Computed values

Q: What does PBEsol give for Ti_Sr^0 (site 2 of 4) in Ba3Sr5Ti8O24 [P4/mmm] (simulation box of 40 atoms) (remark: doubtful: the moment doesn't fit the electron count, so bands are partly filled on this k-mesh)?
A: The net spin moment of the cell is 1.715 μB and the largest spin moment on one atom is 1.224 μB.

Q: What does PBEsol give for P_S in KHS [Cmcm] (substitution level 1/8)?
A: The net spin moment of the cell is 1 μB and the largest spin moment on one atom is 0.285 μB.

Task: estimate the TASK result for Y_La in La3MnAlS7 [P6_3] (substitution level 1/6) (remark: not the ground state).
Answer: net spin moment of the cell 9.997 μB and largest spin moment on one atom 4.486 μB

Task: estimate the r²SCAN+D3(BJ)-ATM result for Te_I (3-fold site) in RbBeI3 [C2/m] (substitution level 1/18).
Answer: net spin moment of the cell 1 μB and largest spin moment on one atom 0.373 μB

Task: estimate the WC result for V_Sn^0 (4-fold site) in MgZnSnO4 [Cm] (simulation box of 28 atoms).
Answer: net spin moment of the cell 4 μB and largest spin moment on one atom 0.656 μB

Q: What does LDA give for V_Zn^0 (site 5 of 5) in CdZn5SSe5 [Cm] (simulation box of 36 atoms)?
A: The net spin moment of the cell is 0.002 μB and the largest spin moment on one atom is 0.000 μB.

Task: estimate the HSE06 result for Mg_Al in AgAlSSe [I2_12_12_1] (substitution level 1/8) (remark: doubtful).
Answer: net spin moment of the cell 0.993 μB

Q: What does RS-DDH give for Hf substituting for Sn in Sn2TiO4 [P42/mbc] (1 in 8)?
A: The net spin moment of the cell is 2 μB and the largest spin moment on one atom is 0.476 μB.

Q: What does BEEF-vdW give for Bi_Mg in Mg2CdZn2Te5 [I-4m2] (substitution level 1/6)?
A: The net spin moment of the cell is 1.003 μB and the largest spin moment on one atom is 0.284 μB.

Q: What does PBEsol give for Sr substituting for Mg in MgVO2 [C2/m] (1 in 8)?
A: The net spin moment of the cell is 0.047 μB and the largest spin moment on one atom is 2.076 μB.

Task: estimate the TASK result for Co_Ga (4-fold site) in Ca2Ga2O5 [Ima2] (Co doping level: 25%).
Answer: net spin moment of the cell 3.998 μB and largest spin moment on one atom 2.993 μB

Q: What does r²SCAN give for V_Cl^0 in Cs2KRhCl6 [Fm-3m] (simulation box of 40 atoms)?
A: The net spin moment of the cell is 1 μB and the largest spin moment on one atom is 0.729 μB.

Task: estimate the N12 result for S_I in Sr2ZnO2I2 [C2/m] (substitution level 1/12).
Answer: net spin moment of the cell 1.002 μB and largest spin moment on one atom 0.402 μB

Q: What does r²SCAN+rVV10 give for Zn_Cu in KCuTe [P6_3/mmc] (substitution level 1/8) (remark: doubtful: the moment doesn't fit the electron count, so bands are partly filled on this k-mesh)?
A: The net spin moment of the cell is 0.778 μB and the largest spin moment on one atom is 0.131 μB.

Task: estimate the AM05 result for Pb_V in scheelite-type ScVO4 (Pb doping level: 25%).
Answer: net spin moment of the cell 1 μB and largest spin moment on one atom 0.152 μB

Q: What does SOGGA give for P substituting for Se (site 1 of 2) in Mg3Se2Te [Cc] (1 in 16)?
A: The net spin moment of the cell is 1 μB and the largest spin moment on one atom is 0.250 μB.

Q: What does r²SCAN+rVV10 give for Li_Co in Mn2CoAl [F-43m] (substitution level 1/8)?
A: The net spin moment of the cell is 66 μB and the largest spin moment on one atom is 3.752 μB.

Q: What does r²SCAN+D3(BJ)-ATM give for Ir substituting for Cu in ilmenite-type CuVO3 [R-3] (1 in 8)?
A: The net spin moment of the cell is 2 μB and the largest spin moment on one atom is 0.696 μB.

Q: What does DD-RSH-CAM give for Bi substituting for Te (next to 1 Cd and 3 Zn) in CdZn2Te3 [Cmc21] (1 in 18) (remark: doubtful)?
A: The net spin moment of the cell is 1 μB.

Task: estimate the MS-B86bl result for K substituting for Ca (site 1 of 2) in Ca2RuAgO6 [R3] (1 in 14).
Answer: net spin moment of the cell 6 μB and largest spin moment on one atom 1.353 μB

Task: estimate the BLYP result for Pt substituting for Al in AgAlO2 [P63/mmc] (1 in 8) (remark: doubtful).
Answer: net spin moment of the cell 0.000 μB and largest spin moment on one atom 0.000 μB

Task: estimate the WC result for Cr substituting for Li (site 1 of 2) in hexagonal LiO [P63/mmc] (1 in 36).
Answer: net spin moment of the cell 3 μB and largest spin moment on one atom 1.395 μB

Q: What does TASK give for Se_Li in LiNbO3-type LiTaO3 (substitution level 1/8)?
A: The net spin moment of the cell is 0.999 μB and the largest spin moment on one atom is 0.514 μB.

Task: estimate the r²SCAN+D3(BJ) result for Be_Ni in CdI2-type NiO2 (substitution level 1/9).
Answer: net spin moment of the cell 2 μB and largest spin moment on one atom 0.290 μB

Task: estimate the r²SCAN result for V_As^0 (site 1 of 4) in GaAl7As4Sb4 [R3m] (simulation box of 48 atoms).
Answer: net spin moment of the cell 1 μB and largest spin moment on one atom 0.125 μB

Task: estimate the r²SCAN+rVV10 result for Ba_i^0 in BaTl2Cr2O8 [R-3m] (simulation box of 26 atoms).
Answer: net spin moment of the cell 2 μB and largest spin moment on one atom 0.800 μB

Q: What does r²SCAN+rVV10 give for a neutral Hf vacancy (site 1 of 2) in Hf3SnO8 [C2/m] (36-atom cell)?
A: The net spin moment of the cell is 4 μB and the largest spin moment on one atom is 0.822 μB.

Q: What does r²SCAN give for S substituting for N in Li3N [P6/mmm] (1 in 8) (remark: doubtful: the moment doesn't fit the electron count, so bands are partly filled on this k-mesh)?
A: The net spin moment of the cell is 0.704 μB and the largest spin moment on one atom is 0.014 μB.

Q: What does PBEsol+U give for Bi_Ge in α-PbO2-type GeO2 [Pbcn] (substitution level 1/8) (remark: doubtful)?
A: The net spin moment of the cell is 0.258 μB and the largest spin moment on one atom is 0.055 μB.

Q: What does r²SCAN+rVV10 give for Zr substituting for Ta (site 2 of 2) in Ta2WMoO11 [R3m] (1 in 4)?
A: The net spin moment of the cell is 0.998 μB and the largest spin moment on one atom is 0.274 μB.

Task: estimate the TM result for Pd_Ta in double perovskite Sr2AlTaO6 [Fm-3m] (substitution level 1/4) (remark: doubtful).
Answer: net spin moment of the cell 0.390 μB and largest spin moment on one atom 0.085 μB

Q: What does rVV10 give for I substituting for Te in CoTeBr [Cm] (1 in 12)?
A: The net spin moment of the cell is 1 μB and the largest spin moment on one atom is 0.581 μB.